one-shot HSE06 on r2SCAN+rVV10 orbitals and geometries gives a Pca2_1 HfO2 (001) slab in vacuum (2 cation layers) (polar axis c, each side gains 2 H2O for every 26 Å² cell, face names follow the film's polarization when cut) (remark: not checked against measurements) a bulk energy difference ΔE, parent phase minus monoclinic (P21/c) phase of 71.9 meV per cation.

LDA on r2SCAN+rVV10 geometries predicts that a free-standing (110) film of 6 cation layers cut from tetragonal (P42/nmc) ZrO2 (indexed on a 3.6 × 3.6 × 5.2 Å cell, with 2 × (O replaced by 2 F) on each face per 26 Å² cell) (remark: not checked against measurements) has a bulk energy difference ΔE, parent phase minus monoclinic (P21/c) phase of 54.7 meV per cation.

LDA on r2SCAN+rVV10 geometries gives a Pca2_1 Hf0.5Zr0.5O2 (101) slab in vacuum (5 cation layers) (c-axis polarization, alternating hafnium and zirconium planes, uncovered surfaces) (remark: not checked against measurements) a bulk energy difference ΔE, parent phase minus monoclinic (P21/c) phase of 43.3 meV per cation.